Calculated properties

| Crystal | Case | Theory | Remark | Result |
|---|---|---|---|---|
| silicon on the gallium site near the interface of a-SiO2 on a-InGaZnO4 | layer: amorphous InGaZnO4, distance from interface 2: 3.7 Å, bonded atoms: 5 O | HSE06 hybrid DFT | one site in one model | net magnetic moment (spin only) in charge state +1 0.00 μ_B; d_min of the Si atom (bond to O, q = +1) 1.621 Å; IAO charge of the Si atom, charge state +1 1.69 e |
| an N vacancy with added F near the interface of Si3N4 on the polar faces of GaN | 1.5 Å into the amorphous Si3N4 from interface 1, the Ga face, (0001), of GaN against Si3N4 | HSE06 hybrid DFT | one site in one model; the defect moves or rebonds away from this site | net magnetic moment (spin only) in charge state +2 0.00 μ_B; d_min of the F atom (bond to Si, q = +2) 1.594 Å; IAO charge of the F atom, charge state +2 -0.47 e |
| C_Si near the interface of SiO2 on polar 4H-SiC faces, structure model 3 | interface 1, 4H-SiC (0001) (Si face)/amorphous SiO2, d = 1.7 Å into the SiO2, site bonded to 4 O atoms | HSE06 hybrid DFT | one site in one model | net magnetic moment (spin only) in charge state 0 0.00 μ_B; d_min of the C atom (bond to O, q = 0) 1.361 Å; IAO charge of the C atom, charge state 0 0.79 e |
| near-interfacial O_i defect in an a-HfO2/a-Al2O3 stack | host: amorphous Al2O3, depth from interface 2: 0.3 Å, coordination at charge 0: 2 Al + 1 Hf, at charge -2: 2 Al + 1 Hf | HSE06 hybrid DFT | one site in one model; the defect moves or rebonds away from this site | net magnetic moment (spin only) in charge state -2 0.00 μ_B; d_min of the O atom (bond to Al, q = -2) 1.741 Å; IAO charge of the O atom, charge state -2 -0.82 e |
| near-interfacial O_i defect in an a-La2O3/a-SiO2 stack | at a depth of 5.3 Å in amorphous La2O3 from interface 1, bonded to 3 La + 1 O for q = +2 and to 4 La for q = -2 | HSE06 hybrid DFT | one site in one model; the defect moves or rebonds away from this site | net magnetic moment (spin only) in charge state -2 0.00 μ_B; d_min of the O atom (bond to La, q = -2) 2.335 Å; IAO charge of the O atom, charge state -2 -0.73 e |
| O vacancy plus S close to the interface between orthorhombic-phase Hf0.5Zr0.5O2(100) and amorphous SiO2 | d = 0.7 Å from interface 1, in the o-Hf0.5Zr0.5O2 region | HSE06 hybrid DFT | one site in one model | net magnetic moment (spin only) in charge state +3 1 μ_B; d_min of the S atom (bond to O, q = +3) 1.557 Å; IAO charge of the S atom, charge state +3 0.52 e; Hirshfeld spin on the main spin-bearing atom, S, q = +3 0.48 μ_B |
| O_N defect near the Al2O3-on-GaN(0001) interface | 1.1 Å into GaN from interface 2, N-polarity (000-1) face of GaN touching Al2O3, 1 bonds to Al and 3 to Ga | HSE06 hybrid DFT | one site in one model | net magnetic moment (spin only) in charge state +1 0.00 μ_B; d_min of the O atom (bond to Ga, q = +1) 1.939 Å; IAO charge of the O atom, charge state +1 -0.73 e |
| Ge_3≡Ge• with added OH near the interface of HfO2 on Ge(001) | in the germanium layer, 0.6 Å away from interface 2 with HfO2, bottom (001) face | HSE06 hybrid DFT | one site in one model; the passivant also bonds to other atoms | net magnetic moment (spin only) in charge state -1 1 μ_B; Hirshfeld spin on the main spin-bearing atom, Ge, q = -1 0.26 μ_B |